asymmetric Σ3 (552)/(112) tilt boundary about [1-10] in face-centred cubic copper / RPBE (remark: not checked against measurements) / W_sep 2.34 J/m2
amorphous In2O3, O atom (bonded to 3 In; 3.10 Å from the defect) at an O vacancy (charge +2; the missing O was bonded to 4 In; nearest metals In at 2.1 Å, In at 2.2 Å, In at 2.3 Å, In at 2.7 Å and In at 3.5 Å) / LAK on r²SCAN geometries (remark: such values missed their lab check; a learned potential made the glass; the structure isn't a minimum in HSE06; includes a lasting rearrangement of the glass) / NQCC C_Q for ¹⁷O 4.66 MHz
α-Al2O3 in R-3c, C on Al's site next to C on Al's site, charge -4, C1 symmetry, local vibrational mode: the 2nd highest of 5, shared by the defect's C and C / r2SCAN meta-GGA (remark: its lab check passed, but had no case like this) / Δω_harm (¹²C→¹³C at both defect C atoms) -34.8 cm⁻¹ / harmonic isotopic shift on replacing ¹⁶O with ¹⁸O at a site 1.31 Å from the defect's C -25.0 cm⁻¹
monoclinic HfO2 in P21/c, C dopant on an O site, charge +3, spin 1/2, on the O site with 3 Hf at a mean 2.08 Å, about C1 symmetry, nucleus: C with 2 O at 1.38 to 1.40 Å and 3 Hf at 2.31 to 2.63 Å, part of the defect and with the most spin / PBEsol on HSE06 geometries / ¹³C isotropic hyperfine parameter a_iso 71.8 MHz / ¹³C anisotropic hyperfine parameter b (A∥ = a + 2b) 52.4 MHz / integrated spin magnetization in the atom's Voronoi volume 0.490 electrons
the gas-phase dissociation SiFBrI2⁻ → SiFBrI + I⁻ / ωB97M-V//ωB97X-D3(BJ) (remark: not checked against measurements) / ΔE_diss(0 K) 1.62 eV
gas-phase dissociative electron attachment e⁻ + TiCl3(OSiMe3) → TiCl2(OSiMe3)⁻ + Cl / B2GP-PLYP-D3(BJ)//ωB97X-D3(BJ) (remark: not checked against measurements) / thermochemical threshold at 0 K 2.76 eV
RuO4/RuAl(110), clean surface, coverage 1.00 × 10¹⁴ cm⁻², molecular state / rev-vdW-DF2 (remark: the same calculation in r2SCAN+rVV10 missed its lab check; partly dissociated, with a bond stretched by over 18%; at best metastable, as a reacted form is lower in r2SCAN+rVV10) / binding energy to the surface (negative if bound) -5.37 eV
gaseous Mo(O2CH)3, name: tris(formato)molybdenum / ωB97M-V without VV10//ωB97X-D3(BJ) / μ 0.00 D